Simulation summary

Task: estimate the PBE result for SnGe9Si6 (space group P3m1) (-0.5% uniaxial strain along [0001]).
Answer: average strain perpendicular to the loading direction 0.075 %

Q: What does r2SCAN give for ordered Hf0.25Zr0.5Ti0.25O2 (space group I-42m, #121) (+1% [110] uniaxial strain)?
A: The average strain perpendicular to the loading direction is -0.526 %.

Q: What does PBE give for LiMg2 (space group P63/mmc, #194) (-2% [0001] uniaxial strain)?
A: The average strain perpendicular to the loading direction is 0.274 %.

Q: What does PBE give for α-Ga2O3 (space group R-3c) (+2.4% uniaxial strain along [0001])?
A: The average strain perpendicular to the loading direction is -0.510 %.

Q: What does PBEsol give for ordered In0.5Ga0.5AlSe3 (space group R3, #146) (-1% [11-20] uniaxial strain)?
A: The average strain perpendicular to the loading direction is 0.331 %.

Task: estimate the PBEsol result for NbW3O8 (space group Cmmm) (+1.5% uniaxial strain along [001]) (remark: doubtful: the cells may differ in a second way, such as a distortion that only some of them made, so their differences needn't come from the stated change).
Answer: average strain perpendicular to the loading direction -0.483 %

Q: What does PBEsol give for PdNiSi (space group P3m1) (+1.5% uniaxial strain along [1-100])?
A: The average strain perpendicular to the loading direction is -0.841 %.

Q: What does PBEsol give for ordered Ga0.75Al0.25As (space group R3m, #160) (+4.5% [1-100] uniaxial strain)?
A: The average strain perpendicular to the loading direction is -0.984 %.

Task: estimate the r2SCAN result for TaVMoC2 (space group R3m, #160) (+1.5% [1-100] uniaxial strain).
Answer: average strain perpendicular to the loading direction -0.378 %

Task: estimate the PBE result for ordered Hf0.25Zr0.75O2 (space group P-4m2, #115) (-2.4% [001] uniaxial strain).
Answer: average strain perpendicular to the loading direction 0.246 %

Task: estimate the r2SCAN result for In6SbAs5 (space group P3m1, #156) (-2% [0001] uniaxial strain).
Answer: average strain perpendicular to the loading direction 0.475 %

Task: estimate the PBEsol result for Ca2Cu (space group Pnma, #62) (+1.2% [100] uniaxial strain) (remark: doubtful).
Answer: average strain perpendicular to the loading direction -0.377 %